Relaxed structures from a DFT study of the P vacancy at the perfect screw dislocation in InP (F-43m)

They can include metastable forms and reference structures, such as a clean host or a free molecule. Learned potentials proposed many of the starting structures, and made any amorphous part.

The defect in the dipole's cell (In288P287, charge -1), relaxed in r2SCAN:
575
Lattice="22.1075 -20.4519 2.0873 21.4886 20.4519 -2.0897 0 0 16.707" pbc="T T T"
In 31.325 10.634 -1.025
P 14.395 9.735 -0.798
P 28.912 9.801 -0.805
In 14.392 7.18 -0.707
P 26.514 6.417 -0.627
P 21.65 9.807 -0.571
In 16.801 10.606 -0.633
In 24.062 10.671 -0.62
P 16.795 13.16 -0.591
In 26.461 14.098 -0.64
P 19.255 6.381 -0.547
In 21.664 7.249 -0.535
P 24.048 13.231 -0.536
In 19.198 14.032 -0.498
In 19.287 3.828 -0.393
P 19.174 16.585 -0.325
In 21.571 17.465 -0.311
In 42.338 0.419 0.039
P 21.48 20.012 -0.012
In 6.014 0.495 0.113
In 34.813 0.46 0.095
P 26.765 -3.785 0.396
In 14.695 -3.07 0.411
In 29.171 -2.857 0.422
P 5.918 3.034 0.419
In 37.454 3.826 0.48
P 12.344 -4.044 0.74
P 35.068 3.003 0.697
In 8.327 3.847 0.68
P 31.631 -7.198 0.842
In 12.281 -6.564 0.821
P 8.333 6.414 0.782
In 32.56 7.199 0.901
P 10.751 9.783 1.013
P 32.548 9.768 1.025
In 30.206 3.683 1.081
In 10.749 7.22 1.128
P 9.836 -7.256 1.185
In 34.025 -6.305 1.231
P 30.171 6.29 1.168
P 33.982 -3.722 1.3
In 13.173 10.605 1.252
In 27.702 10.681 1.302
P 13.232 2.893 1.376
P 15.617 6.345 1.417
P 27.696 13.248 1.41
P 11.148 -0.612 1.521
In 18.027 7.21 1.525
In 25.293 7.268 1.46
P 18.016 9.768 1.47
P 25.284 9.829 1.453
In 20.425 10.637 1.52
In 15.569 14.02 1.483
In 7.334 -2.881 1.569
P 27.772 2.993 1.57
In 15.63 3.787 1.578
P 22.88 6.406 1.558
P 20.411 13.193 1.587
In 22.818 14.063 1.572
P 4.938 -3.793 1.65
In 36.401 -2.98 1.677
P 20.501 2.97 1.724
In 22.905 3.849 1.697
In 27.875 0.442 1.837
P 22.782 16.617 1.759
P 25.459 -0.41 2.037
In 13.457 0.386 2.001
In 20.602 0.425 2.042
P 18.206 -0.46 2.104
P 36.27 -0.426 2.059
In 38.695 0.406 2.135
In 2.371 0.453 2.092
P 7.233 -0.359 2.178
P 20.805 -17.482 2.415
In 23.204 -16.601 2.418
P 23.115 -3.823 2.385
In 18.281 -3.01 2.379
In 25.523 -2.948 2.43
P 15.881 -3.89 2.524
P 38.675 2.951 2.526
In 4.718 3.876 2.524
P 23.185 -14.044 2.567
In 18.356 -13.223 2.613
In 25.592 -13.174 2.643
In 20.749 -9.805 2.615
P 20.735 -7.248 2.557
In 23.144 -6.378 2.562
P 15.952 -14.068 2.726
P 18.342 -10.667 2.672
P 25.592 -10.613 2.668
P 28.006 -7.174 2.714
In 15.889 -6.446 2.665
P 30.454 -3.741 2.684
In 11.031 -3.017 2.699
In 28.001 -9.734 2.807
P 9.555 3.121 2.84
In 33.862 3.826 2.838
In 13.481 -9.863 2.886
P 13.484 -7.304 2.923
In 30.429 -6.316 2.891
P 33.782 6.383 2.972
In 9.482 0.586 3.093
In 31.33 10.656 3.144
P 35.276 -7.293 3.299
In 8.623 -6.336 3.316
P 31.387 3.109 3.297
P 11.987 6.349 3.268
In 28.942 7.211 3.271
P 28.922 9.789 3.346
In 11.99 3.779 3.39
P 14.38 9.768 3.389
P 8.658 -3.761 3.519
In 32.846 -3.091 3.509
P 26.516 6.414 3.534
In 14.396 7.206 3.476
In 16.795 10.616 3.545
In 26.456 14.088 3.529
In 26.534 3.857 3.65
P 19.245 6.363 3.63
In 21.654 7.237 3.641
P 21.645 9.796 3.606
In 24.056 10.663 3.553
P 16.78 13.174 3.586
P 24.045 13.221 3.638
P 37.671 -3.876 3.723
P 16.855 2.926 3.715
In 19.189 14.039 3.683
In 3.695 -2.955 3.787
P 24.127 3.001 3.796
In 19.266 3.805 3.785
In 40.069 -3.006 3.865
P 19.156 16.593 3.864
In 21.558 17.471 3.878
P 21.827 -0.438 4.133
P 28.933 -0.415 4.107
In 16.897 0.389 4.129
In 24.214 0.455 4.079
In 31.125 0.763 4.071
P 14.457 -0.483 4.246
P 40.002 -0.457 4.155
P 3.527 -0.419 4.173
In 42.391 0.422 4.191
P 21.459 20.017 4.193
In 35.319 0.417 4.294
In 5.9 0.453 4.254
In 21.896 -2.984 4.447
P 24.426 -17.451 4.487
In 19.588 -16.637 4.533
P 19.496 -3.865 4.476
In 19.52 -6.419 4.642
P 26.746 -3.786 4.578
In 14.628 -3.029 4.584
P 5.944 3.016 4.598
P 19.566 -14.077 4.686
P 26.805 -14.02 4.738
In 21.971 -13.205 4.664
P 21.962 -10.646 4.706
In 24.372 -9.776 4.744
P 17.115 -7.29 4.739
P 24.361 -7.217 4.672
In 29.173 -2.954 4.697
In 37.451 3.794 4.661
In 14.72 -13.261 4.847
In 17.122 -9.845 4.774
In 26.773 -6.346 4.77
P 33.033 -0.676 4.821
In 29.213 -13.168 4.923
P 14.716 -10.708 4.936
P 29.211 -10.613 4.914
P 12.187 -3.775 4.889
P 35.046 2.918 4.871
In 8.327 3.963 4.901
P 31.636 -7.246 5.031
In 12.224 -6.371 4.988
P 8.318 6.495 4.973
In 31.632 -9.803 5.148
In 32.562 7.238 5.098
P 10.752 9.791 5.197
P 32.546 9.799 5.204
In 10.756 7.231 5.304
P 9.829 -7.225 5.363
In 34.086 -6.564 5.411
P 30.131 6.45 5.39
P 34.14 -4.044 5.515
In 30.095 3.913 5.463
In 13.171 10.602 5.474
In 27.695 10.668 5.457
P 13.218 2.83 5.59
P 15.61 6.323 5.594
In 25.293 7.259 5.633
P 18.014 9.762 5.644
P 25.281 9.819 5.624
P 27.681 13.23 5.58
In 7.356 -2.925 5.72
P 22.881 6.401 5.73
In 18.022 7.201 5.703
In 20.425 10.633 5.697
In 15.572 13.997 5.686
In 22.822 14.065 5.747
P 4.944 -3.808 5.821
In 36.496 -3.071 5.846
P 27.708 3.027 5.771
In 15.619 3.757 5.769
P 20.412 13.193 5.762
P 20.503 2.969 5.895
In 22.908 3.846 5.874
P 22.79 16.621 5.934
In 9.456 0.548 6.045
P 18.201 -0.472 6.197
P 25.338 -0.414 6.228
In 20.589 0.421 6.175
In 27.705 0.488 6.151
P 36.564 -0.534 6.267
P 7.114 -0.418 6.308
In 2.364 0.45 6.312
In 38.899 0.4 6.315
In 13.358 0.348 6.436
In 18.262 -3.017 6.535
P 20.816 -17.483 6.592
In 23.212 -16.605 6.593
P 23.101 -3.832 6.567
In 25.505 -2.952 6.622
P 23.19 -14.049 6.744
P 20.728 -7.257 6.741
In 23.136 -6.387 6.744
P 15.866 -3.901 6.655
P 38.691 2.932 6.698
In 4.715 3.873 6.678
In 18.344 -13.241 6.791
In 25.595 -13.177 6.824
P 25.584 -10.621 6.846
In 20.742 -9.815 6.795
In 15.886 -6.455 6.825
P 15.934 -14.1 6.913
P 18.332 -10.682 6.856
P 27.985 -7.212 6.889
P 30.415 -3.825 6.874
In 13.48 -9.852 7.027
In 27.997 -9.768 6.984
P 13.473 -7.295 7.021
P 9.544 2.984 6.969
In 33.742 3.774 7.031
In 30.406 -6.382 7.074
In 11.037 -3.124 7.133
P 32.976 -0.664 7.057
P 33.769 6.346 7.139
In 31.322 10.652 7.335
P 11.973 6.341 7.441
In 8.603 -6.358 7.505
In 32.844 -3.181 7.506
P 31.326 2.962 7.474
In 11.943 3.777 7.542
In 28.891 7.301 7.498
P 28.898 9.85 7.537
P 35.267 -7.297 7.577
P 11.152 -0.609 7.614
P 14.392 9.734 7.575
P 8.609 -3.797 7.731
P 26.494 6.426 7.725
In 14.393 7.178 7.654
In 16.8 10.601 7.728
In 24.067 10.666 7.73
In 26.464 14.09 7.707
P 19.261 6.377 7.808
In 21.672 7.243 7.821
P 21.654 9.801 7.782
P 16.788 13.157 7.779
P 24.051 13.225 7.815
P 16.895 2.939 7.899
In 26.508 3.87 7.88
In 19.192 14.029 7.863
P 37.653 -3.905 7.964
In 3.706 -2.945 7.958
P 24.104 3.001 7.988
In 19.296 3.823 7.967
In 40.048 -3.02 8.068
P 19.156 16.581 8.05
In 21.557 17.46 8.054
P 28.869 -0.44 8.238
In 35.162 0.329 8.246
P 21.745 -0.438 8.321
In 17.115 0.411 8.307
In 24.132 0.454 8.288
P 14.778 -0.526 8.401
P 39.979 -0.478 8.424
P 3.608 -0.406 8.361
In 42.362 0.413 8.411
P 21.462 20.004 8.375
In 6.009 0.492 8.471
In 31.205 0.545 8.478
P 19.461 -3.865 8.647
In 21.862 -2.985 8.618
P 24.422 -17.452 8.67
In 19.597 -16.633 8.709
In 21.971 -13.211 8.839
P 24.352 -7.231 8.849
In 19.5 -6.421 8.818
P 26.723 -3.814 8.75
In 14.698 -3.067 8.766
P 5.917 3.031 8.775
In 37.407 3.748 8.818
P 19.565 -14.079 8.862
P 26.808 -14.022 8.919
P 21.958 -10.655 8.883
In 24.367 -9.786 8.924
P 17.091 -7.288 8.917
In 26.763 -6.365 8.949
In 29.133 -2.94 8.861
In 14.697 -13.258 9.026
In 17.102 -9.849 8.953
P 35.004 2.834 8.995
In 8.326 3.844 9.034
In 29.21 -13.149 9.136
P 14.685 -10.691 9.11
P 29.213 -10.597 9.108
P 12.346 -4.039 9.094
P 8.332 6.41 9.137
P 31.628 -7.229 9.219
In 12.283 -6.557 9.177
In 31.641 -9.791 9.337
In 32.561 7.229 9.274
P 10.752 9.773 9.372
P 32.552 9.794 9.382
P 9.835 -7.241 9.54
In 10.749 7.212 9.484
In 34.022 -6.373 9.619
In 30.127 3.948 9.575
P 30.121 6.485 9.553
In 13.164 10.615 9.623
P 33.969 -3.792 9.744
P 13.235 2.894 9.732
In 27.698 10.692 9.668
P 15.621 6.344 9.775
In 25.295 7.27 9.832
P 18.02 9.765 9.827
P 25.285 9.831 9.81
P 27.697 13.257 9.766
In 7.335 -2.881 9.921
P 11.152 -0.609 9.874
P 27.747 3.005 9.94
In 15.634 3.785 9.935
P 22.885 6.402 9.92
In 18.032 7.207 9.881
In 20.43 10.633 9.875
P 20.413 13.189 9.943
In 15.558 14.023 9.854
In 22.821 14.058 9.925
P 4.941 -3.799 10.002
In 36.405 -3.029 10.039
P 20.509 2.967 10.089
In 22.915 3.844 10.081
P 22.782 16.611 10.114
In 27.693 0.439 10.318
P 36.226 -0.495 10.435
P 25.316 -0.422 10.4
In 13.462 0.387 10.356
In 20.61 0.423 10.429
P 18.212 -0.461 10.47
P 7.234 -0.36 10.533
In 2.357 0.445 10.461
In 38.656 0.374 10.498
P 23.071 -3.844 10.729
In 18.282 -3.011 10.738
P 20.808 -17.488 10.774
In 23.207 -16.604 10.776
In 25.468 -2.959 10.78
P 23.182 -14.049 10.924
P 20.715 -7.27 10.909
In 23.121 -6.396 10.915
P 15.882 -3.888 10.88
P 38.642 2.922 10.872
In 4.713 3.87 10.88
In 18.327 -13.263 10.966
In 25.589 -13.18 11
P 18.322 -10.701 11.025
P 25.586 -10.62 11.025
In 20.73 -9.828 10.969
In 15.892 -6.444 11.021
P 30.436 -3.759 11.027
P 15.918 -14.135 11.073
P 27.995 -7.187 11.069
In 11.035 -3.013 11.054
In 13.486 -9.853 11.244
In 27.995 -9.743 11.168
P 9.555 3.122 11.194
In 33.795 3.766 11.192
P 13.487 -7.297 11.278
In 30.415 -6.322 11.256
In 31.295 0.582 11.324
P 33.791 6.343 11.303
In 9.484 0.586 11.446
In 31.334 10.669 11.508
P 31.353 3.119 11.616
P 11.987 6.349 11.625
P 35.258 -7.281 11.703
In 8.625 -6.329 11.673
In 11.99 3.779 11.745
In 28.926 7.268 11.706
P 14.381 9.771 11.748
P 28.917 9.833 11.728
In 14.395 7.209 11.83
P 8.662 -3.755 11.873
In 32.778 -2.914 11.89
P 26.515 6.42 11.909
In 16.796 10.619 11.9
In 24.06 10.662 11.913
P 16.78 13.175 11.947
In 26.46 14.085 11.889
In 26.564 3.857 12.044
P 19.249 6.361 11.987
In 21.659 7.236 12.001
P 21.649 9.794 11.961
P 24.049 13.22 11.992
In 19.188 14.041 12.035
P 37.621 -3.88 12.126
In 3.696 -2.962 12.14
P 16.86 2.924 12.072
In 19.271 3.803 12.147
In 40.021 -3.01 12.234
P 24.15 2.998 12.177
P 19.148 16.595 12.215
In 21.549 17.469 12.228
P 29.044 -0.355 12.359
P 3.529 -0.426 12.53
P 21.852 -0.433 12.525
In 16.903 0.388 12.492
In 24.251 0.453 12.524
P 21.444 20.016 12.539
P 14.461 -0.482 12.604
P 39.912 -0.466 12.556
In 42.316 0.406 12.563
In 5.9 0.451 12.608
In 35.104 0.334 12.687
P 24.421 -17.459 12.847
P 19.498 -3.867 12.834
In 21.898 -2.982 12.811
In 19.56 -16.656 12.88
P 26.695 -3.795 12.903
In 14.633 -3.027 12.942
P 19.548 -14.095 13.039
In 21.955 -13.218 13.017
P 24.344 -7.228 13.021
In 19.52 -6.422 12.998
In 29.09 -2.887 12.965
P 32.761 -0.56 12.975
P 5.944 3.014 12.952
In 37.419 3.772 13.015
P 26.802 -14.027 13.094
P 21.948 -10.659 13.059
In 17.12 -9.854 13.129
In 24.357 -9.786 13.097
P 17.116 -7.296 13.093
In 26.753 -6.349 13.118
In 14.714 -13.279 13.199
P 12.191 -3.77 13.244
P 35.032 2.888 13.204
In 29.21 -13.172 13.277
P 14.716 -10.721 13.286
P 29.209 -10.619 13.27
In 12.228 -6.365 13.344
In 8.326 3.964 13.255
P 8.319 6.496 13.326
P 31.63 -7.249 13.381
In 32.565 7.218 13.436
In 31.631 -9.799 13.5
P 10.751 9.8 13.55
P 32.553 9.785 13.549
P 9.832 -7.213 13.72
In 10.756 7.24 13.658
In 34.046 -6.45 13.788
In 30.21 3.813 13.816
P 30.158 6.389 13.751
In 13.165 10.63 13.82
In 27.695 10.673 13.845
P 34.021 -3.931 13.918
P 13.215 2.83 13.943
P 15.61 6.321 13.944
P 27.681 13.235 13.949
In 25.296 7.263 14.002
P 18.016 9.762 13.994
P 25.28 9.823 13.987
In 20.426 10.636 14.047
In 15.565 14.026 14.036
In 7.359 -2.925 14.074
P 27.787 3.01 14.135
In 15.616 3.756 14.119
P 22.883 6.403 14.093
In 18.02 7.202 14.054
P 20.417 13.194 14.11
In 22.825 14.067 14.098
P 4.949 -3.811 14.175
In 36.394 -3.017 14.234
In 22.917 3.847 14.239
P 20.511 2.969 14.256
P 22.797 16.623 14.277
In 9.458 0.549 14.396
In 28.007 0.466 14.546
P 18.212 -0.471 14.561
P 25.54 -0.38 14.614
In 20.604 0.421 14.554
P 36.324 -0.507 14.745
P 7.118 -0.418 14.66
In 2.352 0.448 14.66
In 38.695 0.368 14.705
In 13.353 0.348 14.789
P 20.787 -17.495 14.944
In 23.188 -16.62 14.945
P 23.122 -3.818 14.925
In 18.271 -3.016 14.895
P 15.873 -3.9 15.011
In 25.53 -2.925 14.976
In 4.711 3.873 15.029
P 23.175 -14.063 15.096
In 18.335 -13.247 15.149
P 20.735 -7.253 15.096
In 23.145 -6.375 15.099
P 30.294 -3.87 15.114
P 38.662 2.927 15.059
In 25.58 -13.192 15.176
P 18.333 -10.685 15.211
P 25.566 -10.639 15.197
In 20.741 -9.813 15.151
P 27.951 -7.243 15.231
In 15.89 -6.455 15.178
P 15.93 -14.115 15.264
In 27.977 -9.788 15.335
P 9.544 2.985 15.322
In 13.483 -9.856 15.377
P 13.477 -7.297 15.372
In 30.359 -6.385 15.398
In 33.771 3.771 15.373
In 11.037 -3.125 15.487
P 33.782 6.347 15.478
P 31.466 2.677 15.72
In 32.612 -2.867 15.809
In 32.146 -0.06 15.78
P 11.972 6.345 15.793
P 35.262 -7.268 15.914
In 8.604 -6.357 15.864
In 11.941 3.78 15.895
In 28.937 7.238 15.858
P 11.148 -0.61 15.968
P 8.609 -3.797 16.087
P 16.889 2.939 16.25
In 26.54 3.857 16.197
P 37.64 -3.879 16.307
In 3.711 -2.943 16.307
P 24.132 2.995 16.341
In 40.034 -3.012 16.415
P 29.38 -0.338 16.638
In 24.23 0.443 16.632
P 39.952 -0.467 16.75
P 3.614 -0.403 16.702
P 21.815 -0.426 16.678
In 17.104 0.411 16.656
P 14.771 -0.529 16.752
P 24.415 -17.453 17.019
P 19.483 -3.854 17.005
In 21.889 -2.974 16.978
In 19.567 -16.645 17.061
P 19.563 -14.084 17.216
In 21.966 -13.211 17.19
P 21.962 -10.651 17.236
P 24.367 -7.216 17.203
In 19.511 -6.411 17.172
P 26.808 -14.021 17.27
In 17.108 -9.841 17.306
In 24.37 -9.775 17.276
P 17.1 -7.28 17.271
In 26.782 -6.342 17.292
In 14.705 -13.254 17.377
In 29.211 -13.144 17.489
P 14.691 -10.685 17.46
P 29.217 -10.591 17.457
In 31.642 -9.763 17.684
